DFT results

Task: estimate the BEEF-vdW result for the (11-20) rhombohedral AlBaCu2 surface (R-3m) (12.8 Å thick film) (remark: doubtful).
Answer: electronic density of states near the Fermi level (within about 0.2 eV) 0.786 states/eV per atom

Q: What does DFT (PBEsol) give for the (010) monoclinic InPdPt surface (C2/m) (8.2 Å thick film)?
A: The electronic density of states near the Fermi level (within about 0.2 eV) is 0.472 states/eV per atom.

Task: estimate the r2SCAN meta-GGA result for the (100) monoclinic Ge3LaPt surface (P2/m) (12.7 Å thick film).
Answer: electronic density of states near the Fermi level (within about 0.2 eV) 0.390 states/eV per atom

Task: estimate the BEEF-vdW result for tetragonal AgAuZr2 (P4mm).
Answer: electronic density of states near the Fermi level (within about 0.2 eV) 0.560 states/eV per atom and average vF 4.746 10⁵ m/s

Q: What does r2SCAN meta-GGA give for La2PtAs2 (P63/mmc)?
A: The electronic density of states near the Fermi level (within about 0.2 eV) is 0.153 states/eV per atom.

Q: What does DFT (PBEsol) give for orthorhombic Al2MoTi (Imm2) (remark: doubtful: the average over energy may be far from the value at the Fermi level itself, and can even change the other way)?
A: The electronic density of states near the Fermi level (within about 0.2 eV) is 0.716 states/eV per atom.

Task: estimate the r2SCAN meta-GGA result for the (101) tetragonal Ru5Si4Ta surface (P4/mmm) (8.6 Å thick film) (remark: doubtful).
Answer: electronic density of states near the Fermi level (within about 0.2 eV) 0.438 states/eV per atom

Q: What does DFT-LDA give for CaPd2SiP (I4mm)?
A: The electronic density of states near the Fermi level (within about 0.2 eV) is 0.447 states/eV per atom.

Task: estimate the SOGGA result for the (001) monoclinic Au3La2Pd2 surface (C2/m) (6.7 Å thick film) (remark: doubtful).
Answer: electronic density of states near the Fermi level (within about 0.2 eV) 0.815 states/eV per atom

Q: What does DFT-LDA give for a (010) film of TiCoNi2Al2 (about 12 Å thick (on the ordered crystal's own axes))?
A: The electronic density of states near the Fermi level (within about 0.2 eV) is 0.495 states/eV per atom.

Task: estimate the HSEsol+SOC result for the (010) monoclinic AuV surface (P21/m) (5.5 Å thick film).
Answer: electronic density of states near the Fermi level (within about 0.2 eV) 0.551 states/eV per atom

Task: estimate the HSE06 hybrid DFT result for a (100)-oriented film of CoRh2W (thickness ≈ 8 Å, indexed as {0001} in the underlying hexagonal cell, Cu substituted for the outermost Co) (remark: doubtful: a missing or small moment may come from starting with too little spin, or none).
Answer: electronic density of states near the Fermi level (within about 0.2 eV) 0.403 states/eV per atom

Task: estimate the r2SCAN+SOC result for hexagonal CuIn3La3Pd2 (P-62m).
Answer: electronic density of states near the Fermi level (within about 0.2 eV) 0.628 states/eV per atom

Task: estimate the r2SCAN meta-GGA result for the (0001) hexagonal Cu3Ga3Rh surface (P63/m) (6.2 Å thick film) (remark: doubtful).
Answer: electronic density of states near the Fermi level (within about 0.2 eV) 0.328 states/eV per atom

Q: What does HSE06 hybrid DFT give for the (0001) surface of BaMg3 (P63/mmc) (10.7 Å film)?
A: The electronic density of states near the Fermi level (within about 0.2 eV) is 0.760 states/eV per atom.

Q: What does MS-PBEl give for an ultrathin sheet of monoclinic ReS3SeW (Cm) (1L nanosheet)?
A: The electronic density of states near the Fermi level (within about 0.2 eV) is 0.510 states/eV per atom.